Calculated properties

r²SCAN run on ZrCuSiAs-type LaMnAsO in P4/nmm, #129 finished: volume = 19 Å³/atom